isolated slab of 10 cation layers cleaved from bulk rutile TiO2 (P42/mnm) along the (001) plane, unpassivated / r2SCAN+rVV10 (remark: not checked against measurements) / surface stress along the cell's 4.58 Å edge (positive if tensile) 1.07 N/m / surface stress perpendicular to the cell's 4.58 Å edge (positive if tensile) 1.07 N/m / magnitude of the shear surface stress along the cell's 4.58 Å edge 0.01 N/m